Simulation summary

Q: What does r2SCAN give for a dilute Cr solute in C49 TiSi2 (Cmcm) (remark: it replaces Ti; with a chemical potential of -1.64 eV for the replaced atom)?
A: The heat of solution from its element is 0.47 eV.

Task: estimate the r2SCAN result for a dilute Sn solute in YCuAl (P-62m) (remark: it replaces Al; with a chemical potential of -0.97 eV for the replaced atom).
Answer: heat of solution from its element -1.25 eV

Q: What does r2SCAN give for a dilute Mn solute in TiPt8 (I4/mmm) (remark: it replaces Ti; with a chemical potential of -4.39 eV for the replaced atom)?
A: The heat of solution from its element is -2.19 eV.

Task: estimate the r2SCAN result for Nb at infinite dilution in Ni3PtSi4 (P2_1/m, no. 11) (remark: it replaces Pt; with a chemical potential of -1.3 eV for the replaced atom).
Answer: heat of solution from its element 0.26 eV

Task: estimate the r2SCAN result for a dilute Bi solute in Ta2N (P-31m) (remark: it replaces Ta; with a chemical potential of -0.39 eV for the replaced atom).
Answer: heat of solution from its element 5.23 eV

Q: What does r2SCAN give for the dilute O_B defect in V2IrB2 (Pnnm, no. 58) (remark: with a chemical potential of -0.67 eV for the replaced atom)?
A: The heat of solution from its element is -0.34 eV.

Q: What does r2SCAN give for the dilute Hf_Nb defect in WC-type niobium nitride (remark: with a chemical potential of -1.63 eV for the replaced atom)?
A: The heat of solution from its element is -1.97 eV.

Q: What does r2SCAN give for Si at infinite dilution in CrB-type manganese monoboride (remark: it replaces B; with a chemical potential of -0.92 eV for the replaced atom)?
A: The heat of solution from its element is 0.92 eV.